First-principles data

DFT-r2SCAN gives a Zn atom (with a share of the trapped electrons; neighbours O at 1.89 and 1.95 Å; nearest metal Ga at 2.34 Å; 2.74 Å from the defect) at interstitial H (charge -1; as a hydroxyl; nearest metals Ga at 2.4 Å, Zn at 2.5 Å, Ga at 2.5 Å, Zn at 2.7 Å and Zn at 2.8 Å) in amorphous phase of InGaZnO4 (3 K/ps quench) (remark: not checked against measurements; a learned potential made the glass; it may ionize in a larger cell; metals trap two of the electrons, and in HSE06 such forms are almost never as stable as charge +1; includes a lasting rearrangement of the glass; without the cell's charged background, about 0.2 eV higher per unit of positive charge; with the core hole its sign may differ) an initial-state zinc 1s core-electron binding energy minus its mean value in the film without defects of 0.64 eV and an initial-state Zn 1s core-level shift (CLS) from the same atom's binding energy in the pristine structure of 0.33 eV.